Relaxed structures from a DFT study of interstitial Cu in MgZn7Se8 (F-43m)

They can include metastable forms and reference structures, such as a clean host or a free molecule. Learned potentials proposed many of the starting structures, and made any amorphous part.

A periodic cell (CuMg4Se32Zn28, charge +1), relaxed in r2SCAN:
65
Lattice="0 11.4043 0 -11.4043 0 0 0 0 11.4043" pbc="T T T"
Mg -0.045 0.037 0.028
Mg -5.654 5.646 0.033
Zn -0.023 5.676 0.002
Zn -8.566 8.534 0.066
Se -4.282 1.416 1.418
Se -7.171 4.235 1.446
Se -1.441 4.258 1.42
Se -10 7.105 1.424
Se -1.462 9.933 1.446
Se -7.128 9.974 1.42
Se -9.945 1.451 1.453
Se -4.247 7.159 1.455
Zn -5.712 2.84 2.839
Zn -0.01 2.836 2.842
Zn -8.563 5.685 2.84
Zn -2.864 5.687 2.843
Zn -5.712 8.54 2.842
Zn -0.017 8.54 2.844
Zn -8.566 11.39 2.839
Zn -2.855 11.393 2.839
Se -7.179 1.452 4.222
Se -9.944 4.224 4.228
Se -1.474 7.154 4.229
Se -4.243 9.925 4.223
Se -1.436 1.42 4.264
Se -4.282 4.262 4.263
Se -7.13 7.109 4.26
Se -9.995 9.975 4.259
Mg -5.643 0.054 5.625
Mg -0.051 5.644 5.636
Zn -8.562 8.543 5.626
Zn -8.561 2.835 5.691
Zn -2.856 2.844 5.696
Zn -5.706 5.68 5.685
Zn -2.863 8.538 5.689
Zn -0.018 11.399 5.686
Se -9.993 1.422 7.11
Se -7.13 4.261 7.11
Se -9.983 7.126 7.133
Se -4.281 7.11 7.109
Se -7.126 9.977 7.108
Se -1.442 9.975 7.107
Se -4.244 1.457 7.16
Se -1.462 4.234 7.156
Zn -8.56 0.055 8.541
Zn -5.712 2.839 8.544
Zn -0.016 2.835 8.547
Zn -8.572 5.616 8.544
Zn -2.864 5.685 8.542
Zn -5.646 8.54 8.545
Zn -0.089 8.538 8.546
Cu -8.525 8.555 8.509
Zn -2.866 11.39 8.543
Se -1.475 1.446 9.927
Se -4.246 4.224 9.927
Se -7.129 1.423 9.975
Se -9.998 4.256 9.979
Se -7.154 7.121 9.961
Se -1.445 7.105 9.979
Se -9.973 9.944 9.953
Se -4.28 9.974 9.976
Zn -8.561 2.84 11.4
Zn -2.861 2.833 11.396
Zn -2.859 8.543 11.402
Zn -5.705 11.4 11.402

A periodic cell (CuMg4Se32Zn28, charge -1), relaxed in r2SCAN with forces of up to 0.18 eV/Å left:
65
Lattice="0 11.4043 0 -11.4043 0 0 0 0 11.4043" pbc="T T T"
Mg -0.283 0.231 0.282
Se -4.446 1.452 1.365
Se -1.442 4.387 1.443
Se -9.939 7.104 1.42
Se -1.398 9.654 1.394
Se -7.135 9.928 1.424
Se -9.781 1.441 1.468
Se -7.169 4.282 1.454
Se -4.297 7.143 1.472
Cu -1.844 1.957 1.846
Zn -2.662 11.329 2.659
Zn -5.753 2.856 2.833
Zn -11.254 2.794 2.881
Zn -8.522 5.727 2.854
Zn -2.879 5.735 2.875
Zn -11.365 8.448 2.889
Zn -5.685 8.577 2.876
Zn -8.488 11.37 2.872
Se -4.168 10.014 4.169
Se -7.154 1.463 4.279
Se -9.905 4.271 4.269
Se -4.287 4.263 4.28
Se -1.47 7.14 4.29
Se -7.125 7.16 4.294
Se -9.981 9.976 4.279
Se -1.37 1.462 4.445
Zn -8.54 2.839 5.731
Mg -11.389 5.716 5.726
Zn -5.707 5.703 5.689
Zn -8.565 8.572 5.729
Zn -2.87 8.573 5.677
Mg -5.676 11.388 5.673
Zn -2.839 2.862 5.753
Zn -11.389 11.384 5.776
Se -9.94 1.417 7.143
Se -7.14 4.308 7.133
Se -4.295 7.153 7.109
Se -1.427 9.929 7.131
Se -4.279 1.461 7.15
Se -1.453 4.282 7.167
Se -9.954 7.195 7.196
Se -7.174 9.974 7.162
Zn -5.731 2.843 8.532
Zn -11.387 2.855 8.507
Zn -2.856 5.726 8.518
Zn -5.736 8.561 8.537
Zn -2.874 11.368 8.487
Zn -8.573 5.723 8.574
Zn -11.386 8.604 8.628
Zn -8.61 11.371 8.607
Se -1.469 1.439 9.778
Se -7.146 1.422 9.933
Se -4.269 4.27 9.904
Se -1.426 7.105 9.936
Se -7.196 7.198 9.95
Se -9.98 4.269 9.978
Se -4.288 9.967 9.968
Se -10.075 10.078 10.067
Zn -2.88 2.791 11.254
Zn -8.507 2.854 11.385
Zn -11.397 5.725 11.395
Mg -5.728 5.716 11.387
Zn -2.897 8.449 11.362
Zn -8.632 8.606 11.379
Zn -5.782 11.382 11.38

A periodic cell (CuMg4Se32Zn28, charge -1, atomic moments summing to 1.1 μB), relaxed in r2SCAN:
65
Lattice="0 11.4043 0 -11.4043 0 0 0 0 11.4043" pbc="T T T"
Mg -0.183 0.198 0.181
Se -4.358 1.429 1.434
Se -1.443 4.35 1.437
Se -9.962 7.114 1.413
Se -7.111 9.959 1.413
Se -9.789 1.45 1.468
Se -7.156 4.271 1.455
Se -4.262 7.166 1.458
Se -1.456 9.811 1.455
Cu -1.915 1.93 1.906
Zn -11.256 2.817 2.85
Zn -8.534 5.724 2.844
Zn -2.843 11.26 2.832
Zn -5.732 2.882 2.861
Zn -2.874 5.735 2.87
Zn -11.368 8.507 2.856
Zn -5.729 8.53 2.852
Zn -8.483 11.369 2.88
Se -7.15 1.472 4.269
Se -9.919 4.265 4.26
Se -4.281 4.28 4.276
Se -7.141 7.137 4.294
Se -1.46 7.165 4.259
Se -4.265 9.917 4.261
Se -9.958 9.959 4.266
Se -1.441 1.427 4.351
Zn -8.539 2.856 5.732
Zn -2.865 2.882 5.726
Mg -11.395 5.724 5.718
Zn -5.694 5.718 5.686
Zn -2.857 8.528 5.725
Zn -8.55 8.563 5.727
Zn -11.364 11.37 5.703
Mg -5.719 11.397 5.718
Se -9.964 1.416 7.114
Se -4.268 1.471 7.148
Se -7.132 4.314 7.127
Se -4.301 7.134 7.135
Se -1.416 9.959 7.105
Se -1.459 4.268 7.155
Se -9.95 7.187 7.193
Se -7.192 9.966 7.188
Zn -11.376 2.868 8.496
Zn -5.734 2.855 8.532
Zn -2.85 5.725 8.529
Zn -5.729 8.563 8.545
Zn -2.88 11.367 8.482
Zn -8.579 5.701 8.575
Zn -11.393 8.598 8.602
Zn -8.603 11.391 8.6
Se -1.473 1.451 9.789
Se -4.268 4.268 9.911
Se -7.196 7.187 9.945
Se -7.115 1.416 9.959
Se -9.979 4.251 9.979
Se -1.418 7.114 9.959
Se -4.268 9.958 9.955
Se -10.053 10.052 10.048
Zn -2.861 2.821 11.247
Zn -8.494 2.867 11.374
Zn -11.374 5.712 11.371
Mg -5.72 5.727 11.393
Zn -2.857 8.507 11.368
Zn -8.606 8.598 11.387
Zn -5.707 11.369 11.36

A periodic cell (CuMg4Se32Zn28, atomic moments summing to 0.6 μB), relaxed in r2SCAN:
65
Lattice="0 11.4043 0 -11.4043 0 0 0 0 11.4043" pbc="T T T"
Mg -0.041 0.047 0.039
Mg -5.721 5.724 -0.001
Se -4.365 1.436 1.402
Se -1.428 4.363 1.425
Se -9.963 7.121 1.416
Se -1.449 9.886 1.442
Se -7.128 9.957 1.414
Se -9.885 1.453 1.459
Se -7.168 4.259 1.452
Se -4.257 7.17 1.457
Cu -2.066 2.088 2.065
Zn -8.529 5.725 2.839
Zn -11.393 8.52 2.844
Zn -5.725 8.536 2.846
Zn -11.264 2.872 2.887
Zn -5.746 2.873 2.867
Zn -2.881 5.739 2.876
Zn -2.859 11.289 2.854
Zn -8.52 11.38 2.855
Se -7.171 1.461 4.255
Se -9.907 4.278 4.272
Se -4.28 4.275 4.277
Se -7.126 7.131 4.284
Se -1.461 7.17 4.253
Se -4.259 9.925 4.255
Se -9.962 9.957 4.264
Se -1.406 1.435 4.363
Mg -5.712 0.006 5.708
Zn -8.54 2.843 5.73
Zn -2.871 2.872 5.744
Zn -5.708 5.705 5.703
Mg -0.003 5.725 5.717
Zn -8.545 8.543 5.717
Zn -2.853 8.533 5.722
Zn -11.349 11.342 5.742
Se -9.964 1.419 7.124
Se -7.128 4.291 7.127
Se -4.291 7.129 7.123
Se -1.421 9.956 7.126
Se -4.26 1.46 7.168
Se -1.456 4.26 7.164
Se -9.95 7.179 7.177
Se -7.169 9.951 7.163
Zn -11.398 2.848 8.518
Zn -5.73 2.845 8.538
Zn -8.555 5.712 8.547
Zn -2.844 5.726 8.526
Zn -5.724 8.546 8.539
Zn -2.86 11.381 8.519
Zn -11.399 8.571 8.582
Zn -8.566 11.397 8.559
Se -1.462 1.45 9.883
Se -4.274 4.279 9.906
Se -7.18 7.176 9.942
Se -7.127 1.417 9.957
Se -9.964 4.26 9.96
Se -1.422 7.122 9.959
Se -9.975 9.985 9.973
Se -4.27 9.958 9.957
Zn -2.887 2.871 11.259
Zn -11.351 5.732 11.345
Zn -5.744 11.344 11.345
Zn -8.519 2.846 11.39
Zn -2.852 8.519 11.386
Zn -8.582 8.568 11.393

A periodic cell (CuMg4Se32Zn28, charge +1), relaxed in r2SCAN:
65
Lattice="0 11.4043 0 -11.4043 0 0 0 0 11.4043" pbc="T T T"
Se -4.262 1.424 1.404
Se -7.147 4.261 1.442
Se -1.422 4.261 1.406
Se -9.978 7.134 1.402
Se -4.242 7.162 1.432
Se -1.452 9.944 1.448
Se -7.133 9.975 1.402
Se -9.935 1.46 1.459
Zn -5.686 2.811 2.837
Zn -11.401 2.854 2.844
Zn -8.605 5.704 2.839
Zn -2.819 5.671 2.84
Zn -0.007 8.534 2.836
Zn -5.711 8.595 2.838
Zn -8.542 11.398 2.841
Zn -2.861 11.392 2.836
Cu -5.63 5.686 2.892
Se -1.407 1.403 4.25
Se -7.158 1.458 4.225
Se -9.941 4.232 4.235
Se -1.466 7.152 4.224
Se -4.236 9.935 4.232
Se -9.973 9.968 4.248
Se -4.238 4.226 4.315
Se -7.135 7.128 4.277
Mg -5.694 0.001 5.669
Zn -8.554 2.833 5.69
Mg -11.4 5.702 5.67
Zn -5.694 5.685 5.75
Zn -2.842 8.547 5.69
Zn -11.389 11.384 5.693
Zn -2.736 2.735 5.803
Zn -8.612 8.611 5.764
Se -9.967 1.414 7.113
Se -7.131 4.258 7.119
Se -4.26 7.127 7.116
Se -7.138 9.956 7.145
Se -1.418 9.967 7.111
Se -4.249 1.43 7.165
Se -1.422 4.249 7.159
Se -9.95 7.14 7.152
Zn -5.695 2.85 8.544
Zn -8.544 5.693 8.539
Zn -2.851 5.686 8.536
Zn -11.397 8.549 8.54
Zn -5.7 8.541 8.533
Zn -8.55 11.394 8.541
Zn -2.837 11.382 8.549
Zn -11.383 2.832 8.55
Se -1.444 1.443 9.929
Se -4.224 4.224 9.925
Se -7.168 7.168 9.917
Se -9.944 9.943 9.928
Se -7.11 1.417 9.961
Se -9.968 4.28 9.966
Se -1.414 7.109 9.955
Se -4.28 9.971 9.962
Zn -8.592 2.791 11.339
Mg -5.694 5.704 11.317
Zn -2.782 8.599 11.326
Zn -2.834 2.829 11.378
Zn -11.402 5.694 11.402
Zn -8.558 8.552 11.379
Mg -11.389 11.403 11.394
Zn -5.698 11.398 11.402

A periodic cell (CuMg4Se32Zn28, charge +1), relaxed in r2SCAN:
65
Lattice="0 11.4043 0 -11.4043 0 0 0 0 11.4043" pbc="T T T"
Zn -5.713 0.023 0.027
Zn -8.55 2.834 0.024
Zn -2.833 2.824 0.004
Zn -0.027 5.702 0.027
Zn -2.838 8.546 0.024
Zn -8.576 8.557 0.056
Se -9.94 1.44 1.449
Se -4.273 1.435 1.436
Se -7.144 4.244 1.44
Se -1.437 4.269 1.435
Se -9.988 7.119 1.438
Se -4.236 7.144 1.449
Se -1.437 9.947 1.439
Se -7.127 9.98 1.43
Zn -8.547 0.008 2.846
Zn -2.827 -0.001 2.826
Zn -0.006 2.823 2.829
Zn -8.537 5.69 2.826
Zn -5.698 8.534 2.824
Zn -0.025 8.545 2.843
Zn -5.698 2.869 2.861
Zn -2.87 5.683 2.865
Se -7.146 1.452 4.232
Se -9.906 4.202 4.197
Se -1.451 7.141 4.233
Se -4.2 9.903 4.198
Se -1.436 1.435 4.271
Se -4.298 4.293 4.293
Se -7.126 7.126 4.26
Se -10.01 10.005 4.255
Mg -5.608 0.013 5.604
Mg -11.403 5.621 5.609
Zn -8.588 8.572 5.569
Zn -0.026 0.021 5.709
Zn -8.544 2.822 5.69
Zn -2.863 2.867 5.69
Zn -5.723 5.714 5.718
Zn -2.825 8.532 5.693
Se -9.984 1.435 7.12
Se -4.235 1.454 7.141
Se -1.442 4.242 7.138
Se -7.129 4.259 7.123
Se -10.018 7.13 7.149
Se -4.262 7.126 7.122
Se -7.123 10.029 7.129
Se -1.434 9.984 7.121
Cu -8.035 8.06 8.022
Zn -2.845 0.019 8.546
Zn -5.697 2.823 8.537
Zn -0.023 2.837 8.545
Zn -2.825 5.69 8.533
Zn -8.566 0.052 8.564
Zn -8.588 5.549 8.586
Zn -5.558 8.583 8.585
Zn -0.061 8.568 8.576
Se -1.446 1.444 9.941
Se -4.202 4.202 9.902
Se -9.913 9.917 9.915
Se -7.124 1.435 9.982
Se -10.016 4.243 10.015
Se -7.145 7.13 10.005
Se -1.436 7.119 9.985
Se -4.249 10.014 10.014
Mg -5.613 5.622 11.401
Mg -11.38 11.39 11.381

A periodic cell (CuMg4Se32Zn28, charge +1), relaxed in r2SCAN with forces of up to 0.13 eV/Å left:
65
Lattice="0 11.4043 0 -11.4043 0 0 0 0 11.4043" pbc="T T T"
Mg -0.116 0.068 0.014
Zn -8.592 8.542 0.056
Se -9.966 1.437 1.424
Se -4.298 1.41 1.391
Se -7.186 4.238 1.404
Se -1.457 4.246 1.393
Se -10.016 7.091 1.403
Se -4.284 7.139 1.404
Se -1.49 9.92 1.423
Se -7.137 9.965 1.402
Zn -5.731 2.843 2.798
Zn -0.025 2.822 2.817
Zn -8.578 5.668 2.816
Zn -2.898 5.674 2.797
Zn -5.719 8.521 2.819
Zn -0.03 8.53 2.814
Zn -8.582 11.377 2.814
Zn -2.88 11.38 2.816
Se -1.452 1.404 4.237
Se -7.203 1.457 4.182
Se -9.964 4.215 4.203
Se -4.301 4.251 4.234
Se -7.141 7.095 4.233
Se -1.514 7.156 4.179
Se -4.267 9.917 4.207
Se -10.007 9.959 4.235
Mg -5.689 0.049 5.59
Mg -0.111 5.63 5.577
Zn -8.585 8.518 5.602
Zn -8.584 2.824 5.666
Zn -2.88 2.825 5.663
Zn -5.72 5.67 5.662
Zn -2.879 8.531 5.668
Zn -0.037 11.381 5.661
Se -10.009 1.405 7.086
Se -4.266 1.431 7.124
Se -7.136 4.237 7.08
Se -1.488 4.219 7.123
Se -9.997 7.067 7.072
Se -4.29 7.099 7.084
Se -1.439 9.948 7.094
Se -7.139 9.96 7.094
Cu -8.745 8.68 8.392
Zn -8.578 0.049 8.532
Zn -5.716 2.821 8.515
Zn -0.029 2.827 8.509
Zn -8.587 5.586 8.506
Zn -2.879 5.671 8.516
Zn -5.652 8.542 8.51
Zn -0.072 8.517 8.533
Zn -2.875 11.373 8.507
Se -1.514 1.462 9.886
Se -4.286 4.235 9.903
Se -7.231 7.173 9.872
Se -7.14 1.412 9.954
Se -10.014 4.239 9.951
Se -1.454 7.092 9.951
Se -10.012 9.969 9.983
Se -4.287 9.965 9.95
Zn -8.577 2.825 11.377
Zn -2.897 2.844 11.366
Mg -5.738 5.69 11.352
Zn -0.036 5.662 11.379
Zn -2.878 8.524 11.374
Zn -5.719 11.386 11.378

A periodic cell (CuMg4Se32Zn28, charge +1), relaxed in r2SCAN:
65
Lattice="0 11.4043 0 -11.4043 0 0 0 0 11.4043" pbc="T T T"
Mg -11.38 0.008 0.004
Zn -5.7 0.003 0.024
Zn -8.537 2.85 0.024
Zn -2.833 2.858 0.016
Zn -11.395 5.684 0.012
Zn -2.853 8.546 -0.001
Zn -8.539 8.568 0.016
Se -4.252 1.418 1.431
Se -1.41 4.274 1.44
Se -9.953 7.115 1.419
Se -7.106 9.972 1.442
Se -1.459 9.957 1.442
Se -9.94 1.473 1.475
Se -7.146 4.249 1.469
Se -4.229 7.155 1.462
Zn -0.091 8.452 2.749
Zn -5.616 2.908 2.8
Zn -8.561 11.384 2.806
Zn -11.4 2.859 2.874
Zn -8.537 5.699 2.87
Zn -2.849 5.689 2.853
Zn -5.679 8.534 2.859
Zn -2.831 11.399 2.868
Se -7.135 1.469 4.24
Se -9.93 4.247 4.249
Se -4.217 9.934 4.237
Se -1.423 1.437 4.286
Se -4.268 4.285 4.301
Se -7.113 7.129 4.281
Se -1.463 7.15 4.251
Se -10.022 9.944 4.255
Cu -8.559 11.391 5.621
Mg -5.608 0.017 5.703
Zn -8.538 2.902 5.721
Zn -2.835 2.86 5.726
Mg -11.382 5.711 5.704
Zn -5.705 5.71 5.726
Zn -8.561 8.501 5.702
Zn -2.832 8.563 5.712
Zn -0.061 11.403 5.723
Se -9.98 1.434 7.149
Se -4.254 7.131 7.129
Se -7.15 9.966 7.15
Se -4.213 1.476 7.189
Se -7.109 4.279 7.15
Se -1.44 4.26 7.164
Se -9.939 7.159 7.182
Se -1.422 9.972 7.157
Zn -8.532 0.014 8.621
Zn -2.84 -0.001 8.579
Zn -5.677 2.859 8.579
Zn -0.047 2.917 8.628
Zn -8.536 5.707 8.566
Zn -2.833 5.702 8.573
Zn -11.401 8.539 8.581
Zn -5.638 8.51 8.593
Se -7.155 7.182 9.945
Se -7.105 1.442 9.999
Se -1.448 1.46 9.961
Se -9.95 4.28 9.99
Se -4.223 4.25 9.961
Se -1.413 7.123 9.997
Se -9.932 9.943 9.952
Se -4.276 9.988 9.987
Mg -5.695 5.712 11.402

A periodic cell (CuMg4Se32Zn28, atomic moments summing to 0.6 μB), relaxed in r2SCAN with forces of up to 0.13 eV/Å left:
65
Lattice="0 11.4043 0 -11.4043 0 0 0 0 11.4043" pbc="T T T"
Se -7.113 9.967 1.346
Se -9.971 1.506 1.409
Se -4.307 1.458 1.382
Se -7.173 4.286 1.427
Se -1.496 4.348 1.36
Se -10.001 7.149 1.389
Se -4.27 7.204 1.422
Se -1.49 9.973 1.442
Zn -8.51 11.353 2.716
Zn -2.903 0.027 2.813
Zn -5.709 2.894 2.811
Cu -0.184 3.047 2.826
Zn -8.567 5.74 2.817
Zn -2.891 5.73 2.805
Zn -0.04 8.547 2.811
Zn -5.718 8.571 2.825
Zn -10.174 1.544 4.027
Se -7.171 1.496 4.197
Se -1.524 1.486 4.225
Se -9.965 4.304 4.206
Se -7.147 7.168 4.246
Se -1.501 7.187 4.214
Se -9.999 9.964 4.221
Se -4.277 9.971 4.213
Se -4.308 4.317 4.254
Mg -5.728 0.025 5.676
Zn -0.077 0.037 5.707
Zn -8.55 2.939 5.735
Zn -2.907 2.887 5.697
Zn -5.722 5.748 5.665
Mg -0.035 5.73 5.672
Zn -8.579 8.565 5.682
Zn -2.888 8.576 5.668
Se -4.287 1.488 7.147
Se -7.127 4.333 7.123
Se -1.488 4.27 7.138
Se -9.983 7.194 7.137
Se -4.304 7.165 7.102
Se -7.204 9.984 7.134
Se -1.459 10.006 7.102
Se -9.999 1.476 7.171
Zn -2.885 0.035 8.531
Zn -5.732 2.878 8.547
Zn -8.595 5.737 8.532
Zn -2.876 5.738 8.525
Zn -5.737 8.592 8.516
Zn -0.03 8.584 8.533
Zn -8.579 0.026 8.565
Zn -0.044 2.894 8.567
Se -1.5 1.487 9.926
Se -4.272 4.283 9.905
Se -7.187 7.192 9.902
Se -1.458 7.172 9.943
Se -9.981 9.972 9.93
Se -4.299 10.007 9.94
Se -7.152 1.461 9.965
Se -10.009 4.325 9.961
Zn -5.708 0.038 11.36
Mg -0.039 0.031 11.387
Zn -8.572 2.909 11.375
Zn -2.887 2.901 11.377
Mg -5.721 5.744 11.364
Zn -0.049 5.739 11.384
Zn -8.593 8.555 11.361
Zn -2.875 8.589 11.375

A periodic cell (CuMg4Se32Zn28, charge -1), relaxed in r2SCAN with forces of up to 0.12 eV/Å left:
65
Lattice="0 11.4043 0 -11.4043 0 0 0 0 11.4043" pbc="T T T"
Se -1.508 4.369 1.337
Se -9.984 1.522 1.385
Se -4.309 1.462 1.359
Se -7.173 4.279 1.428
Se -10 7.133 1.363
Se -4.282 7.216 1.412
Se -7.144 9.999 1.376
Se -1.491 9.963 1.456
Zn -2.929 0.037 2.818
Zn -5.687 2.891 2.814
Cu -0.209 3.015 2.756
Zn -8.574 5.739 2.82
Zn -2.895 5.739 2.792
Zn -0.035 8.494 2.811
Zn -5.736 8.578 2.823
Zn -8.581 11.375 2.813
Zn -10.173 1.587 4.086
Se -7.099 1.49 4.201
Se -1.6 1.522 4.185
Se -9.988 4.332 4.184
Se -4.311 4.346 4.244
Se -7.122 7.14 4.244
Se -1.518 7.169 4.223
Se -9.974 9.82 4.218
Se -4.284 9.956 4.218
Zn -11.345 0.11 5.621
Mg -5.716 0.014 5.694
Zn -8.594 2.874 5.706
Zn -2.93 2.886 5.668
Zn -5.714 5.741 5.673
Mg -0.042 5.72 5.678
Zn -8.57 8.499 5.683
Zn -2.861 8.601 5.672
Se -1.401 10.069 7.04
Se -7.153 4.319 7.097
Se -1.492 4.251 7.148
Se -4.293 7.179 7.096
Se -7.216 9.973 7.141
Se -4.285 1.49 7.158
Se -9.992 7.174 7.159
Se -9.97 1.498 7.297
Zn -2.857 0.032 8.508
Zn -5.743 2.887 8.53
Zn -8.587 5.729 8.537
Zn -2.873 5.739 8.512
Zn -5.733 8.597 8.514
Zn -0.041 8.611 8.505
Zn -8.57 0.026 8.614
Zn -0.039 2.898 8.622
Se -1.517 1.481 9.946
Se -4.283 4.294 9.894
Se -7.181 7.199 9.906
Se -1.461 7.188 9.923
Se -9.991 9.956 9.942
Se -4.291 10.014 9.93
Se -7.123 1.464 9.975
Se -10 4.344 9.98
Zn -5.709 0.032 11.367
Mg -0.039 0.032 11.4
Zn -8.575 2.886 11.377
Zn -2.895 2.914 11.371
Mg -5.729 5.741 11.37
Zn -0.056 5.75 11.363
Zn -8.588 8.565 11.374
Zn -2.873 8.599 11.372

A periodic cell (CuMg8Se64Zn56, charge +1), relaxed in r2SCAN:
129
Lattice="-11.4043 0 11.4043 0 11.4043 11.4043 -11.4043 11.4043 0" pbc="T T T"
Mg -0.038 0.04 0.039
Zn -2.849 2.851 0.001
Mg -5.652 5.653 0.045
Zn -8.555 8.552 0.096
Zn -2.847 0.005 2.847
Zn -5.699 2.854 2.849
Zn -0.003 2.851 2.848
Zn -8.547 5.698 2.867
Zn -2.85 5.701 2.85
Zn -5.699 8.548 2.866
Zn -11.412 8.561 2.868
Zn -8.56 11.411 2.867
Se -4.276 4.276 4.275
Se -7.129 7.128 4.28
Se -9.977 9.976 4.28
Se -12.829 12.829 4.275
Mg -5.642 0.055 5.643
Zn -8.548 2.867 5.698
Zn -2.849 2.854 5.698
Mg -11.4 5.704 5.705
Zn -5.704 5.703 5.703
Mg -0.043 5.654 5.653
Zn -2.868 8.548 5.697
Zn -14.241 8.559 5.699
Zn -8.555 8.555 5.709
Zn -11.405 11.404 5.703
Mg -5.705 11.399 5.705
Zn -8.56 14.241 5.697
Se -7.13 4.278 7.13
Se -4.281 7.128 7.129
Se -12.828 9.976 7.13
Se -9.978 12.825 7.129
Se -9.945 7.161 7.161
Se -7.163 9.944 7.162
Se -15.642 12.868 7.168
Se -12.865 15.646 7.167
Zn -5.699 2.867 8.547
Zn -2.868 5.698 8.546
Zn -14.242 11.409 8.548
Zn -11.412 14.24 8.546
Zn -8.552 0.093 8.551
Zn -11.41 2.868 8.559
Zn -14.241 5.701 8.558
Zn -8.553 5.711 8.553
Zn -17.02 8.558 8.554
Zn -11.398 8.555 8.552
Zn -5.71 8.554 8.554
Zn -0.099 8.554 8.553
Zn -8.554 11.399 8.553
Zn -2.869 11.412 8.56
Zn -5.7 14.242 8.558
Zn -8.559 17.016 8.557
Se -7.161 7.161 9.946
Se -9.944 9.943 9.943
Se -15.649 15.647 9.948
Se -9.977 4.279 9.976
Se -12.826 7.129 9.977
Se -15.667 9.987 9.989
Se -4.281 9.977 9.977
Se -18.523 12.843 9.989
Se -7.13 12.826 9.977
Se -12.862 12.86 9.95
Se -9.991 15.663 9.989
Se -12.849 18.521 9.989
Zn -8.56 2.868 11.409
Zn -11.404 5.704 11.403
Mg -5.705 5.704 11.4
Zn -14.241 8.549 11.408
Zn -8.553 8.554 11.397
Zn -2.869 8.561 11.41
Zn -17.104 11.409 11.411
Mg -11.4 11.399 11.4
Zn -5.704 11.405 11.404
Zn -8.549 14.241 11.409
Zn -14.256 14.256 11.402
Zn -11.412 17.102 11.41
Se -12.83 4.275 12.829
Se -9.977 7.129 12.826
Se -18.524 9.987 12.848
Se -7.13 9.976 12.827
Se -15.682 12.829 12.831
Se -4.275 12.829 12.828
Se -12.833 15.679 12.832
Se -9.991 18.52 12.847
Se -15.645 7.166 12.865
Se -12.862 9.949 12.861
Se -21.343 12.863 12.863
Se -9.95 12.861 12.861
Se -18.562 15.649 12.862
Se -7.168 15.645 12.864
Se -15.651 18.561 12.862
Se -12.863 21.343 12.863
Zn -8.559 5.701 14.24
Zn -11.409 8.549 14.24
Zn -5.7 8.559 14.24
Zn -8.549 11.41 14.24
Zn -14.256 11.404 14.255
Zn -17.11 14.257 14.257
Zn -11.403 14.256 14.255
Zn -14.257 17.111 14.257
Se -12.865 7.166 15.645
Se -15.649 9.948 15.648
Se -7.167 12.868 15.642
Se -21.342 15.642 15.642
Se -9.948 15.647 15.648
Se -15.639 21.34 15.639
Se -9.99 9.988 15.666
Se -12.832 12.83 15.681
Se -18.562 12.86 15.651
Se -15.683 15.681 15.682
Se -18.525 18.524 15.669
Se -12.862 18.56 15.651
Zn -8.555 8.559 17.018
Zn -11.412 11.411 17.102
Zn -14.258 14.258 17.109
Zn -17.105 17.103 17.104
Se -12.849 9.988 18.522
Se -9.99 12.844 18.522
Se -18.527 15.665 18.525
Se -21.374 18.546 18.548
Se -15.67 18.523 18.525
Se -18.535 21.384 18.533
Se -15.652 12.861 18.561
Se -12.863 15.649 18.562
Cu -19.925 19.965 19.929
Se -12.863 12.863 21.344
Se -15.643 15.642 21.341
Se -18.548 18.543 21.375
Se -21.364 21.36 21.363
